Computed values

At the DD-RSH-CAM level, Pb on Sb's site in rhombohedral Sb2Te3 in R-3m shows a d$_{NN}$(Pb–Te) at q = -1 of 3.14 Å and a Pb dopant offset from the lattice site at q = -1 of 0.07 Å.